DFT results

Within r2SCAN, Si (Fd-3m) (in tension along [100], other stresses relaxed) is found to have a transverse strain (perpendicular to the load and to [010], at 15% tensile strain) of -2.8 %, a transverse strain (perpendicular to the load and to [010], at 17.5% tensile strain) of -3.0 %, a transverse strain (perpendicular to the load and to [010], at 20% tensile strain) of -3.2 %, a transverse strain (perpendicular to the load and to [010], at 22.5% tensile strain) of -3.5 %, a transverse strain (perpendicular to the load and to [010], at 25% tensile strain) of -3.8 % and a transverse strain (perpendicular to the load and to [010], at 27.5% tensile strain) of -4.5 %.

Within r2SCAN, an ordered substitutional alloy with Zn occupying 1/8 of the Al sites in aluminum nitride (AlN) (P6<sub>3</sub>mc) (wurtzite-type, uncharged Al<sub>7</sub>ZnN<sub>8</sub> cell in space group P3m1, [0001] tensile loading with all other stresses relaxed to zero) is found to have a transverse strain (along [2-1-10], at 1% tensile strain) of -0.3 %, a transverse strain (along [2-1-10], at 2.5% tensile strain) of -0.5 %, a transverse strain (along [2-1-10], at 5% tensile strain) of -0.9 %, a transverse strain (along [2-1-10], at 7.5% tensile strain) of -1.2 %, a transverse strain (along [2-1-10], at 10% tensile strain) of -1.4 % and a transverse strain (along [2-1-10], at 12.5% tensile strain) of -1.5 %.